Simulation summary

At the rev-vdW-DF2//r²SCAN+rVV10 level, (benzene)(1,3-cyclohexadiene)ruthenium adsorbed on a full inhibitor layer of (dimethylamino)trimethylsilane (bound by SiMe3(NMe2) + H* → SiC3H9* + C2H7N; 2.8 per nm²), less one molecule per cell, on amorphous SiO2 surface with an OH density of 4.1 nm⁻² (lateral cell area: 1.45 nm²) (remark: not checked against measurements; one patch of a glass that a learned potential made; the slab has a lower form) shows an adsorption energy for molecular (undissociated) adsorption, negative if favorable of -0.59 eV.
According to HSE06-D3(BJ)//r²SCAN+rVV10, MoOCl4 adsorbed on a full inhibitor layer of aniline (bound by aniline + OH* → C6H6N* + H2O; 4.5 per nm²), less one molecule per cell, on amorphous Al2O3 surface with an OH density of 7.2 nm⁻² (lateral cell area: 1.11 nm²) (remark: not checked against measurements; includes a rearrangement of the surface; one patch of a glass that a learned potential made; the slab has a lower form) has an adsorption energy for molecular (undissociated) adsorption, negative if favorable of -1.44 eV.
According to rev-vdW-DF2//r²SCAN+rVV10, HfCl4 adsorbed on a full inhibitor layer of acetic acid (bound by AcOH → C2H3O2* + ½ H2; 7.4 per nm²), less one molecule per cell, on bare tungsten(110) (lateral cell area: 1.48 nm²) (remark: not checked against measurements; a better pose may have been missed) has an adsorption energy for molecular (undissociated) adsorption, negative if favorable of -0.32 eV.
According to r²SCAN+rVV10, bis(cyclopentadienyl)ruthenium adsorbed on a full inhibitor layer of acetic acid (bound by AcOH → C2H3O2* + ½ H2; 6.7 per nm²), less one molecule per cell, on bare copper(111) (lateral cell area: 1.48 nm²) (remark: not checked against measurements) has an adsorption energy for molecular (undissociated) adsorption, negative if favorable of -0.64 eV.
According to r²SCAN+rVV10, MoCl5 adsorbed on a full inhibitor layer of aniline (bound by aniline + OH* → C6H6N* + H2O; 3.6 per nm²) on OH-terminated wz-CoO(0001), 5.7 bridge-bonded OH per nm², a model for cobalt's native oxide (lateral cell area: 1.40 nm²) (remark: not checked against measurements; includes a rearrangement of the surface; it binds more strongly between the inhibitors; the adsorbed precursor is ionized, so this holds only at about one per cell) has an adsorption energy for molecular (undissociated) adsorption, negative if favorable of -1.87 eV.
At the optB88-vdW//r²SCAN+rVV10 level, tricarbonyl(trimethylenemethane)ruthenium adsorbed on a full inhibitor layer of butyltrihydroxysilane (bound by Si(nBu)(OH)3 + NH2* → SiC4H11O3* + NH3; 3.4 per nm²) on a-Si3N4 with an areal density of 4.3 per nm² for NH2 and 4.3 per nm² for NH (lateral cell area: 1.16 nm²) (remark: not checked against measurements; one patch of a glass that a learned potential made; the slab has a lower form) shows an adsorption energy for molecular (undissociated) adsorption, negative if favorable of -0.72 eV.
According to r²SCAN+rVV10, bis(ethylcyclopentadienyl)ruthenium adsorbed on a full inhibitor layer of butanethiol (bound by BuSH → C4H9S* + ½ H2; 5.9 per nm²) on bare Mo(110) (1.54 nm² cell) (remark: not checked against measurements) has an adsorption energy for molecular (undissociated) adsorption, negative if favorable of -0.52 eV.
According to rev-vdW-DF2//r²SCAN+rVV10, octylphosphonic acid adsorbed on clean TiN (100) facet (lateral cell area: 1.78 nm²) (remark: not checked against measurements; crowded by its periodic images; the adsorbed molecule has all but reacted) has an adsorption energy for molecular (undissociated) adsorption, negative if favorable of -1.81 eV.